Computed values

Formula	Space group	Functional	Result
monoclinic P<sub>2</sub>Se<sub>6</sub>TbTl	P2<sub>1</sub>	r2SCAN+rVV10	centre of gravity of the occupied Se 4p states with respect to the top of the valence band -2.58 eV
monoclinic Ca<sub>2</sub>Cl<sub>8</sub>PuRb	P2/m	r2SCAN+U	centre of gravity of the occupied Cl 3p states with respect to the top of the valence band -2.54 eV